DFT results

According to PBE0-D3(BJ)//ωB97X-D3(BJ), the gas-phase dissociation InMe3(OMe2) → InMe3 + Me2O (remark: not checked against measurements) has a bond dissociation energy at 0 K of 0.47 eV.

According to r²SCAN+rVV10, sulfur at the antimony position in gallium(III) antimonide has a number of unpaired electrons in the +1 charge state of 0.0, a number of unpaired electrons in the 0 charge state of 1 and an on-site magnetic moment of S in the 0 charge state, integrated over the PAW sphere of 0.09 μB.

At the hybrid DFT (HSE06) level, a vacancy of Si in diamond cubic Si (Fd-3m) (charge +1, spin 1/2, about D2d symmetry, nucleus: Si with 4 Si at 2.35 to 2.37 Å, 5.96 Å from the atom with the most spin, mean of 8 alike) (remark: the ground state is unsure; may not be the lowest state of this charge; not fully relaxed; not the lowest state that a search found) shows a net spin within the atom's Voronoi cell of 0.007 electrons and a l = 1 component of the spin population in the atom's PAW sphere of 0.003 electrons.

According to ωB97M-V//r²SCAN+rVV10, MoO2Cl2 adsorbed on a full inhibitor layer of ethanol (bound by EtOH + OH* → C2H5O* + H2O; 3.4 per nm²) on a-SiO2 (4.1 OH/nm²) (1.45 nm² surface unit cell) (remark: not checked against measurements; one patch of a glass that a learned potential made; the slab has a lower form) has a molecular ΔE_ads (negative for binding) of -0.62 eV.